formula & symmetry & system & measured & functional & remark & result \\
\hline
LiSbO₂ & P2₁/m & - & - & SevenNet-l3i5 (machine-learned potential) & - & volume 17.1 Å³ per atom \\
Ba₃Hf₂ZrO₉ & P3̄m1 & point defect S_O (next to 1 Hf and 1 Zr), 1 of 18 replaced & - & N12-SX & - & calculated widest gap near the Fermi level 3.739 eV; calculated gap between filled and empty levels 3.739 eV \\
ZrIrP & Pnma & (100) slab, thickness t = 13.0 Å & - & DFT-r2SCAN & - & mean distance to the nearest neighbour 2.473 Å; distance between the film's outermost nuclei 12.59 Å; shortest distance between two atoms 2.289 Å \\
Ca₂Ni₂Ge & - & (100) film, roughly 9 angstroms thick, using the ordered phase's crystallographic axes, outermost calcium atoms replaced by barium & - & HSE03 & - & work function 1.93 eV \\
Y₆Ge₂Se₃S & P1̄ & point defect Vac_Y× (next to 1 Ge, 2 S and 3 Se), 36 atoms per supercell, pure elements as reference & - & OFR2 & doubtful: it includes the strain energy of another functional's geometry & formation energy 2.25 eV \\
Mg2Zr4In9Pb & Cm & close pair & - & DFT-r2SCAN & - & lattice constant a 12.62 Å; lattice constant b 8.908 Å; lattice constant c 12.67 Å; shortest distance between the two Pb atoms 3.224 Å \\
Ag₄SnSb & P4/mmm & (110) slab, thickness t = 7.8 Å & - & DFT-r2SCAN & - & work function 4.48 eV \\
Hf5Zn & P4/mmm & (110) surface, 6.7 Å film & - & DFT-PBEsol & - & work function 4.17 eV \\
BaCa₂Mg & - & (110) film, slab thickness of about 12 Å, surface indexed in the ordered cell & - & DFT-PBEsol & - & lattice constant a 5.805 Å; lattice constant b 9.478 Å; mean distance to the nearest neighbour 3.465 Å; height between the outermost atoms 9.167 Å \\
zirconium pyrovanadate & Pa3̄ & point defect Re_Zr, 1 of 4 replaced & undoped ZrV2O7 (Pa-3): optical gap = 2.05 eV (ceramic, 298 K, UV-vis absorption) & DFT-r2SCAN & - & calculated widest gap near the Fermi level 2.272 eV; calculated gap between filled and empty levels 0.000 eV \\
Y₈Ge₅Sn & I4̄ & - & - & PET-OMat-S (machine-learned potential) & - & formation energy -0.87 eV per atom \\
Ti2C & Fd-3m & - & - & r²SCAN+SOC & - & density of states within about 0.4 eV of the Fermi level 0.488 states/eV per atom \\